Simulation summary

r2SCAN on HSE06 geometries run on 4H-SiC [P63mc], Cu on Si's site, 4H polytype, charge -2, spin 1/2, on the hexagonal site of Si, about Cs symmetry, nucleus: C with 3 Si at 1.82 to 1.85 Å and 1 Cu at 2.01 Å, 2.01 Å from the atom with the most spin, mean of 2 alike finished: site spin magnetisation (Voronoi-cell integration) = 0.195 electrons
r2SCAN on HSE06 geometries run on low quartz (SiO2), C atom occupying an O lattice site next to a Sn atom occupying a Si lattice site, charge -1, spin 1/2, about C1 symmetry, nucleus: Sn with 3 O at 1.96 Å and 1 C at 2.02 Å, part of the defect, 2.02 Å from the atom with the most spin finished: site spin magnetisation (Voronoi-cell integration) = 0.025 electrons
DD-PBE0 on HSE06 geometries run on diamond cubic Si, Cd substitutional, charge -1, spin 1/2, about Cs symmetry, nucleus: Cd with 4 Si at 2.48 to 2.61 Å, part of the defect, 2.61 Å from the atom with the most spin (remark: sensitive to the k-mesh) finished: site spin magnetisation (Voronoi-cell integration) = 0.113 electrons
PBEsol on HSE06 geometries run on β-Si3N4 [P63/m], P on Si's site, charge 0, spin 1/2, about C1 symmetry, nucleus: Si with 4 N at 1.72 to 1.74 Å, 3.15 Å from the atom with the most spin (remark: this charge is never the stable one) finished: site spin magnetisation (Voronoi-cell integration) = 0.040 electrons
PBEsol on HSE06 geometries run on monoclinic HfO2 [P2_1/c, monoclinic], Sn atom occupying a Hf lattice site, charge -1, spin 1/2, about C1 symmetry, nucleus: Hf with 7 O at 2.06 to 2.23 Å, 4.0 Å from the atom with the most spin, mean of 2 alike (remark: this charge is never the stable one) finished: site spin magnetisation (Voronoi-cell integration) = 0.012 electrons
hybrid DFT (HSE06) run on zincblende Si0.5Ge0.5, Cu atom occupying a Si lattice site, an ordered alloy, charge 0, spin 1/2, about Cs symmetry, nucleus: Ge with 4 Si at 2.40 to 2.41 Å, 3.95 Å from the atom with the most spin (remark: not the lowest state that a search found; not HSE06's ground state; probably depends on the cell's size; a mean over unlike nuclei or directions; sensitive to the k-mesh) finished: site spin magnetisation (Voronoi-cell integration) = 0.032 electrons, s-orbital spin population in the atom's PAW sphere = 0.002 electrons, site-projected net spin of p character (PAW sphere) = 0.019 electrons, d-orbital spin population in the atom's PAW sphere = 0.001 electrons